First-principles data

| Compound | Symmetry | System | Theory | Result |
|---|---|---|---|---|
| NaInSn2 | No. 19 | - | AMSET without the carriers' screening of phonons (r²SCAN's bands fitted to HSE06's, with spin-orbit coupling) | Seebeck coefficient with 10¹⁹ holes per cm³ at 300 K by AMSET 297 μV/K; rate at which polar phonons scatter holes in the pure crystal at 300 K 16.4 per ps; share of polar phonons in the pure crystal's scattering of holes at 300 K 89 %; conductivity with 10¹⁹ holes per cm³ at 300 K by AMSET 247 S/cm |
| Cu2CdSiTe2Se2 | C2 | temperature: 300, bands: hse06, carriers: holes, doping: 19 | AMSET without the carriers' screening of phonons (r²SCAN's bands fitted to HSE06's, with spin-orbit coupling) | Seebeck coefficient with 10¹⁹ holes per cm³ at 300 K by AMSET 208 μV/K; peak power factor with holes at 300 K by AMSET 7.2 μW/(cm K²); peak power factor with holes at 300 K by AMSET along the best axis 9.3 μW/(cm K²); ratio of the best axis's peak power factor with holes at 300 K by AMSET to the worst axis's at that doping 2.7; peak figure of merit with holes at 300 K for an assumed lattice 0.17 |